formula; system; functional; remark; O 1s XPS binding energy shift (initial-state approximation) referenced to the mean of all O sites in the defect-free film [eV]; O 1s binding energy shift in the initial-state approximation, relative to the same atom without the defect [eV]
non-crystalline InGaZnO4; "O atom (bonded to 2 In, 1 Ga and 1 Zn; 3.81 Å from the defect) at interstitial H (charge +1; as a hydroxyl; nearest metals Zn at 2.2 Å, Zn at 2.4 Å, In at 2.5 Å, Ga at 2.7 Å and Ga at 2.8 Å)"; r²SCAN; "not checked against measurements; a learned potential made the glass; without the cell's charged background, about 0.2 eV higher per unit of positive charge; with the core hole its sign may differ"; 1.07; 0.47